{"formula": "thermal ALD of Ru on Ru(0001) from Ru(PhEt)(chd), then O2, then NH3", "case": "doses: 10 Pa for 2 s then 100 Pa for 10 s then 100 Pa for 10 s, with 5 s purges, PhEt: ethylbenzene, chd: 1,3-cyclohexadiene", "xc": "a mean-field microkinetic model on rev-vdW-DF2 (worse than guessing on published processes)", "remark": "this model missed its lab check; the model has no sink for the precursor's carbon, so any that stays limits growth; rests on which adsorbates are assumed to crowd each other; the precursor may go on decomposing, so the real window may end far lower; the film may be impure", "minimum temperature of the ALD window, scanned from 50 to 400 °C [°C]": 300}